DFT results

At the r2SCAN+rVV10//rev-vdW-DF2 level, N$_{2}$H$_{4}$(ad) → 2 NH$_{2}$(ad) on Rh(111) (PF$_{3}$ precoverage: 3.0 nm⁻²) (simulation cell of 1.01 nm² in the surface plane) (remark: not checked against measurements; the slab's lower magnetic state isn't used) shows a reaction energy with each species adsorbed separately of -1.30 eV.
According to rev-vdW-DF2, the reaction cyclo[CH2CH2CHCHCH]* → CpH* + H* on Al-terminated D023-ZrAl3(110) (remark: not checked against measurements) has a reaction energy with each species adsorbed separately of 0.27 eV.
At the r2SCAN+rVV10//rev-vdW-DF2 level, the reaction CoCl$_{2}$* + H* -> CoCl* + HCl* on silicon-terminated CoSi$_{2}$(111) precovered with 10.8 H/nm² (simulation cell of 1.12 nm² in the surface plane) (remark: this method puts whole depositions too far uphill) shows a reaction energy with each species adsorbed separately of 1.06 eV.
At the r2SCAN+rVV10//rev-vdW-DF2 level, the reaction Al(acac)(CH3)2* → Al(CH3)2* + acac* on Al/Cu-terminated θ-CuAl2(101) (acac: acetylacetonate) (remark: this method puts whole depositions too far uphill) shows a reaction energy with each species adsorbed separately of 0.38 eV.
According to optB88-vdW//rev-vdW-DF2, the elementary step AlH(CH$_{3}$)Cl* → Al(CH$_{3}$)Cl* + H* on the Al/Cu-terminated η2-CuAl(001) surface, with cell axes ordered b < c < a (remark: this method puts whole depositions too far uphill) has a reaction energy with each species adsorbed separately of 0.24 eV.
At the optB88-vdW//rev-vdW-DF2 level, the reaction HCOOH* → HCO* + OH* on Ru(10-15) precovered with 1.2 chd per nm² (1.69 nm² cell, chd: 1,3-cyclohexadiene) (remark: not checked against measurements) shows a reaction energy with each species adsorbed separately of -0.66 eV.
At the rev-vdW-DF2 level, the reaction iPr-dad* → 2 CH3CH(CH3)NCH* on Al-terminated NiAl(100) (iPr-dad: 1,4-diisopropyl-1,4-diazabutadiene) (remark: not checked against measurements) shows a reaction energy with each species adsorbed separately of -0.91 eV.
According to optB88-vdW//rev-vdW-DF2, the elementary step SiH$_{2}$I$_{2}$* → SiHI$_{2}$* + H* on the I-precovered (8.3 per nm²) Si-terminated IrSi(011) surface, axes b < a < c (simulation cell of 1.57 nm² in the surface plane) (remark: not checked against measurements; the layer rearranges into a higher form than its reference, and a lower one may exist; an adsorbed state may be short-lived) has a reaction energy with each species adsorbed separately of 1.02 eV.
At the rev-vdW-DF2 level, the elementary step CHCHCCHCH$_{2}$CHC* + O* → CCHCH$_{2}$CHCCHC* + OH* on Pt(111) (remark: not checked against measurements) shows a reaction energy with each species adsorbed separately of 0.25 eV.
According to HSE06-D3(BJ)//r2SCAN+rVV10, the reaction O-W(NtBu)2(NMe2)* + NH3 → O-W(NtBu)(NH2)(NHtBu)(NMe2)* (addition across a double bond; following O-H* + W(NtBu)2(NMe2)2 → O-W(NtBu)2(NMe2)* + HNMe2; the grafted W is bonded to one O of the surface) on α-cristobalite SiO$_{2}$(101) with a single-silanol density of 4.9 nm⁻² (periodic cell with a 1.63 nm² cross section) (remark: not checked against measurements) has a product energy relative to the isolated reactants of 0.29 eV and a ΔE from the isolated reactants to the product at the lowest-energy site found of -0.15 eV.
According to r2SCAN+rVV10//rev-vdW-DF2, the reaction Ir(acac)3* → Ir(CH3C(O)CHC(CH2)O)(acac)2* + H* on Ir(100) (acac: acetylacetonate) (remark: this method puts whole depositions too far uphill) has a reaction energy with each species adsorbed separately of -2.06 eV.
According to ωB97M-V//r2SCAN+rVV10, the reaction O-H* + (O)2ZrCl2* → (O)3ZrCl* + HCl (later ligand exchange; following O-H* + ZrCl4 → O-ZrCl3* + HCl and then O-H* + O-ZrCl3* → (O)2ZrCl2* + HCl; the grafted Zr is bonded to two O and one OH of the surface) on α-phase Al$_{2}$O$_{3}$(0001) surface after hydroxylation, with an areal density of bridging OH of 15.3 nm⁻² (1.37 nm² slab cell) (remark: not checked against measurements; other bonds change too) has a reaction energy including product desorption of 1.59 eV.
At the RPBE//rev-vdW-DF2 level, *CH$_{3}$CH$_{2}$OH → *CH$_{3}$CHOH + *H on (CH$_{3}$)$_{3}$CN*-precovered Mo(110), 2.9 (CH$_{3}$)$_{3}$CN* nm⁻² (simulation cell of 1.75 nm² in the surface plane) (remark: not checked against measurements) shows a reaction energy with each species adsorbed separately of 0.05 eV.
At the RPBE//rev-vdW-DF2 level, CH$_{3}$NC* → CH$_{2}$NC* + H* on Al/Ru-terminated RuAl(110) (remark: not checked against measurements) shows a reaction energy with each species adsorbed separately of 0.29 eV.
At the r2SCAN+rVV10//rev-vdW-DF2 level, the reaction Zn(C$_{2}$H$_{5}$)(acac)* → Zn(acac)* + C$_{2}$H$_{5}$* on Co(0001) (acac: acetylacetonate) (remark: this method puts whole depositions too far uphill; a bond is so stretched that an adsorbate may be little more than its pieces) shows a reaction energy with each species adsorbed separately of -0.67 eV.
According to rev-vdW-DF2 on r2SCAN+rVV10 geometries, the reaction Al-O + HF → Al-F + H-O of one molecule with one Al-O bond in amorphous phase of MgAl$_{2}$O$_{4}$ (one representative 1.73 Å bond forming angles of 118°, 127° and 130° at O, with 4 O ligands on the attacked Al and 2 Al and 2 Mg on the leaving O) (remark: the same calculation in r2SCAN+rVV10 missed its lab check on reaction energies; a learned potential made the glass; other bonds change too; the search is unsure in glasses with a metal; the molecule falls apart with no barrier; the attacked bond doesn't fully break) has a Δ$_{r}$E relative to the infinitely separated molecule and glass, negative if exoergic of -0.35 eV.
According to optB88-vdW//rev-vdW-DF2, the reaction HfH(cyclo[CCHCHCHCH])(NH)Cl* → HfH(cyclo[CCHCHCHCH])Cl* + NH* on Hf/N-terminated HfN(100) (remark: this method puts whole depositions too far uphill) has a reaction energy with each species adsorbed separately of 1.32 eV.
At the optB88-vdW//rev-vdW-DF2 level, the reaction MoOBr* → MoBr* + O* on Si-terminated Mo$_{3}$Si(110) precovered with 8.9 O per nm² (simulation cell of 1.35 nm² in the surface plane) (remark: this method puts whole depositions too far uphill; the surface itself rearranges; the layer rearranges into a lower form than its reference; the layer has a lower arrangement that the search missed) shows a reaction energy with each species adsorbed separately of -0.26 eV.
At the r2SCAN+rVV10 level, the reaction Ti-O + HCl → Ti-Cl + H-O of one molecule with one Ti-O bond in amorphous SrTiO3 (at one 1.8 Å bond picked as typical, with the attacked Ti bonded to 4 O, and the leaving O to 1 Ti and 3 Sr at angles of 109°, 114° and 124° to the bond) (remark: this method missed its lab check on reaction energies; a learned potential made the glass; other bonds change too; the search is unsure in glasses with a metal; the molecule falls apart with no barrier; the attacked bond doesn't fully break; includes a lasting rearrangement of the glass) shows a Δ$_{r}$E relative to the infinitely separated molecule and glass, negative if exoergic of 0.20 eV.
According to RPBE//rev-vdW-DF2, the reaction Al(CH3CH(CH2)CH3)2(iPr-amd)* → Al(CH3CH(CH2)CH3)2* + iPr-amd* on Al-terminated Ni2Al3(10-11) (iPr-amd: N,N'-diisopropylacetamidinate) (remark: this method puts whole depositions too far uphill) has a reaction energy with each species adsorbed separately of -1.38 eV.
At the RPBE//rev-vdW-DF2 level, the surface reaction SiH$_{3}$Br* → SiH$_{3}$* + Br* over ZrSi$_{2}$(021), Si-terminated, axes c < a < b (remark: not checked against measurements) shows a reaction energy with each species adsorbed separately of -1.37 eV.
According to HSE06-D3(BJ)//r2SCAN+rVV10 with a ωB97M-V cluster correction, the etch step (*Ge)(*GeH)2GeF + F2(g) → (*Ge)(*GeH)GeF2 + *GeHF (F2 breaking the Ge-Ge chain bond) on Ge(110) surface with each topmost Ge atom bonded to one H atom (periodic slab with a lateral area of 1.36 nm²) (remark: not checked against measurements; the molecule's second half may instead land elsewhere or escape) has a ΔE (separated reactants → product) of -5.73 eV.
At the RPBE//rev-vdW-DF2 level, the reaction Ti(N(CH3)2)Cl* → Ti(N(CH3)2)* + Cl* on Si/Ti-terminated C54-TiSi2(131) (axes a < b < c) (remark: this method puts whole depositions too far uphill) shows a reaction energy with each species adsorbed separately of 1.04 eV.
According to RPBE//r2SCAN+rVV10, the ligand transfer F* + SiBr4 → Br* + SiFBr3, which hands Br to a top In atom (originally bonded to 3 O and 3 F) on In$_{2}$O$_{3}$(111) (bixbyite, Ia-3, fluorinated surface, 3.4 F/nm²) (lateral cell area of 1.78 nm²) (remark: not checked against measurements) has a ΔE$_{rxn}$ (separated reactants → separated products) of -0.77 eV, a ΔE from separated reactants to adsorbed products, prior to desorption of -0.38 eV and a product desorption energy of -0.39 eV.
According to r2SCAN+rVV10//rev-vdW-DF2, Si$_{3}$H$_{8}$* → SiH$_{3}$SiH$_{2}$* + SiH$_{3}$* on tetragonal MoSi$_{2}$(112) (Si-terminated) with 5.6 I/nm² preadsorbed (simulation cell of 1.24 nm² in the surface plane) (remark: not checked against measurements; the surface itself rearranges; the layer rearranges into a higher form than its reference, and a lower one may exist; the search may have missed a lower arrangement of the layer) has a reaction energy with each species adsorbed separately of -0.13 eV.
According to r2SCAN+rVV10//rev-vdW-DF2, the surface reaction SiH$_{4}$(ads) → SiH$_{3}$(ads) + H(ads) on Ni/Si-terminated NiSi(111) initially covered with CO at 8.6 per nm² (simulation cell of 1.16 nm² in the surface plane) (remark: not checked against measurements; the surface itself rearranges; the layer rearranges into a higher form than its reference, and a lower one may exist) has a reaction energy with each species adsorbed separately of -0.45 eV.
According to RPBE//rev-vdW-DF2, the reaction SiH2SiH2* → 2 SiH2* on Ni-terminated δ-Ni2Si(100) (axes b < a < c) precovered with 2.9 PF3 per nm² (simulation cell of 1.05 nm² in the surface plane) (remark: not checked against measurements; the layer rearranges into a higher form than its reference, and a lower one may exist) has a reaction energy with each species adsorbed separately of 0.21 eV.
At the optB88-vdW//rev-vdW-DF2 level, the reaction CH4* → CH3* + H* on Si-terminated PtSi(011) (axes b < a < c) precovered with 3.8 CH3 per nm² (simulation cell of 1.58 nm² in the surface plane) (remark: not checked against measurements) shows a reaction energy with each species adsorbed separately of -0.89 eV.
According to r2SCAN+rVV10, the reaction Hf-N + HCl → Hf-Cl + H-N of one molecule with one Hf-N bond in amorphous phase of Hf$_{2}$Si$_{2}$O$_{5}$N$_{2}$ (lowest of all such bonds tested) (remark: this method missed its lab check on reaction energies; a learned potential made the glass; the search is unsure in glasses with a metal; the attacked bond doesn't fully break) has a Δ$_{r}$E relative to the infinitely separated molecule and glass, negative if exoergic of -1.49 eV.
According to rev-vdW-DF2, the reaction Rh(cyclo[CCHCHCHCH])* → Rh* + cyclo[CCHCHCHCH]* on Si-terminated MnP-type RhSi(011) (axes b < a < c) precovered with 15.2 Si per nm² (1.58 nm² cell) (remark: this method puts whole depositions too far uphill; the surface itself rearranges; an adsorbed state may be short-lived) has a reaction energy with each species adsorbed separately of 0.48 eV.
According to r2SCAN+rVV10//rev-vdW-DF2, the reaction TiCpCl* → Ti(Cp)* + Cl* on Si/Ti-terminated Ti5Si3(0001) (remark: this method puts whole depositions too far uphill; run without spin, with rev-vdW-DF2's change with spin added; the program warned about an electronic state) has a reaction energy with each species adsorbed separately of -0.62 eV.